LiNbO3-type ZnTiO3 (R3c) was studied in a switching path (energies and Berry phases in r2SCAN), where its intrinsic coercive electric field E_c equals 8.2 MV/cm.
Bi2MoO6 (Pca21) was studied in a switching path (energies and Berry phases in PBEsol), where its intrinsic coercive electric field E_c equals 11.4 MV/cm.
ordered Cd0.5Zn0.5O (Pmc21) was studied in a switching path (energies and Berry phases in r2SCAN), where its intrinsic coercive electric field E_c equals 7.6 MV/cm.
KSr2BiTi4O12 (Pmm2) was studied in a switching path (energies and Berry phases in r2SCAN), where its intrinsic coercive electric field E_c equals 10.5 MV/cm.
LiMnF3 (P3c1) was studied in a switching path (energies and Berry phases in r2SCAN+U), where its intrinsic coercive electric field E_c equals 85.7 MV/cm.
Within a switching path (energies and Berry phases in r2SCAN), Bi8WMo2TeO24 (P21) is found to have an intrinsic coercive electric field E_c of 9.6 MV/cm.
Within a switching path (energies and Berry phases in r2SCAN), KBiTi2O6 (P4mm) is found to have an intrinsic coercive electric field E_c of 11.5 MV/cm.
Rb4La2BiSbF16 (P1) was studied in a switching path (energies and Berry phases in PBEsol), where its intrinsic coercive electric field E_c equals 19.4 MV/cm.
β′-MoO3 (P21/c) was studied in a symmetry test for polarity (on r2SCAN+U's structure), where its intrinsic coercive electric field E_c equals 0 MV/cm.
FeAlO3 (R3c) was studied in a switching path (energies and Berry phases in r2SCAN+U), where its intrinsic coercive electric field E_c equals 34.8 MV/cm.
Within a switching path (energies and Berry phases in r2SCAN), SrTi2SnO6 (Amm2) is found to have an intrinsic coercive electric field E_c of 20.1 MV/cm.
Within a switching path (energies and Berry phases in r2SCAN), LiScTi2O6 (R3) is found to have an intrinsic coercive electric field E_c of 18.0 MV/cm.